First-principles data

Ru(0001), with a quarter layer of O in hcp hollows (2×2), C atom (bonded to 3 H and Si; one of 2 alike) of intact adsorbed SiMe2(NMe2)2, coverage 0.99 per nm²
functional: r2SCAN on r2SCAN+rVV10 geometries
initial-state Bader charge of C (no core hole): -0.70 e

amorphous SiO2 with 4.1 OH groups/nm², C atom (in C3H7AlO; bonded to 3 H and C; one of 2 alike) of the adsorbed product of the step O-H* + O-AlMe(OiPr)* → (O)2Al(OiPr)* + CH4 (earlier: AlMe2(OiPr) monomer binds at O-H and loses Me as CH4), surface coverage 0.69 nm⁻²
functional: r2SCAN on r2SCAN+rVV10 geometries
remark: one small patch, and a learned potential made the glass; the surface is metastable, as it has a lower form; the product may have lower forms
initial-state Bader charge of C (no core hole): 0.03 e
final-state Bader charge of C, including the core-hole charge: -1.12 e
screening electrons gained by the adsorbate with the core hole (Bader count, which overstates charge transfer): 0.06
range of initial-state C 1s core-level shifts among like atoms (max − min): 0.26 eV

adsorbate-free Si(100) with buckled Si-Si dimers in a p(2×2) arrangement, C atom (bonded to O and W; C-O 1.14 Å, C-W 2.06 Å; one of 3 alike) of intact adsorbed W(CO)6, surface coverage 0.85 nm⁻²
functional: r2SCAN on r2SCAN+rVV10 geometries
remark: at best metastable, as a reacted form is lower
initial-state Bader charge of C (no core hole): 0.90 e
range of initial-state C 1s core-level shifts among like atoms (max − min): 0.10 eV

beta-Ga2O3 in No. 12, C_O-C_O pair, charge +2, on the O site with 3 Ga at 1.84 to 1.94 Å, atom: C with 1 C at 1.25 Å and 1 Ga at 2.01 Å, part of the defect
functional: r2SCAN meta-GGA
remark: leaves out electrons in basins with no nucleus
ground-state partial charge on carbon from Bader analysis: -0.08 e

gaseous dimethylzinc (ZnMe2), C atom (bonded to 3 H and Zn; one of 2 alike), isolated molecule
functional: r2SCAN on r2SCAN+rVV10 geometries
initial-state Bader charge of C (no core hole): -0.37 e
final-state Bader charge of C, including the core-hole charge: -1.18 e

gaseous triisopropylgallium (Ga(iPr)3), C atom (bonded to 3 H and C; one of 6 alike), molecule in isolation
functional: r2SCAN on r2SCAN+rVV10 geometries
initial-state Bader charge of C (no core hole): 0.02 e
final-state Bader charge of C, including the core-hole charge: -1.08 e
range of initial-state C 1s core-level shifts among like atoms (max − min): 0.15 eV

amorphous Al2O3 with 7.2 OH groups/nm², C atom (bonded to 3 H and C) of intact adsorbed MeCHO, surface coverage 0.90 nm⁻²
functional: r2SCAN on r2SCAN+rVV10 geometries
remark: one small patch, and a learned potential made the glass; the surface is metastable, as it has a lower form; at best metastable, as a reacted form is lower
initial-state Bader charge of C (no core hole): -0.05 e

HfO2(-111) (monoclinic, hydroxylated, 2.3 terminal OH nm⁻² + 2.3 bridging OH nm⁻²), C atom (bonded to 2 H and 2 C; 2.4 Å above the adsorbate-free surface's top heavy atom; one of 3 alike) of intact adsorbed HexSH, surface coverage 0.76 nm⁻²
functional: r2SCAN on r2SCAN+rVV10 geometries
initial-state Bader charge of C (no core hole): 0.07 e
final-state Bader charge of C, including the core-hole charge: -1.07 e
screening electrons gained by the adsorbate with the core hole (Bader count, which overstates charge transfer): 0.08
range of initial-state C 1s core-level shifts among like atoms (max − min): 0.37 eV

clean surface of InGaZnO4 in the amorphous phase, C atom (bonded to 3 H and Si; one of 3 alike) of intact adsorbed SiMe3Cl, surface coverage 0.86 nm⁻²
functional: r2SCAN on r2SCAN+rVV10 geometries
remark: one small patch, and a learned potential made the glass; at best metastable, as a reacted form is lower
initial-state Bader charge of C (no core hole): -0.81 e
final-state Bader charge of C, including the core-hole charge: -1.45 e
screening electrons gained by the adsorbate with the core hole (Bader count, which overstates charge transfer): 0.08
range of initial-state C 1s core-level shifts among like atoms (max − min): 0.30 eV

clean Cu(111), C atom (bonded to H and 2 O) of intact adsorbed HCOOH, surface coverage 1.14 nm⁻²
functional: r2SCAN on r2SCAN+rVV10 geometries
initial-state Bader charge of C (no core hole): 1.62 e
final-state Bader charge of C, including the core-hole charge: 0.38 e
screening electrons gained by the adsorbate with the core hole (Bader count, which overstates charge transfer): 0.95

Ta in No. 229, migration of the C interstitial, at the top of the highest barrier on the 3D diffusion pathway, 4 Ta neighboring C
functional: r2SCAN meta-GGA
C Bader charge: -1.72 e
volume of the C atom's Bader basin: 11.2 Å^3

Ir(111) slab with a p(2×2) array of O adatoms in threefold fcc positions (¼ monolayer), C atom (bonded to O and 2 C) of intact adsorbed acetylacetone (enol), surface coverage 0.98 nm⁻²
functional: r2SCAN on r2SCAN+rVV10 geometries
remark: a bond of the surface opens
initial-state Bader charge of C (no core hole): 0.89 e
final-state Bader charge of C, including the core-hole charge: -0.23 e
screening electrons gained by the adsorbate with the core hole (Bader count, which overstates charge transfer): 0.83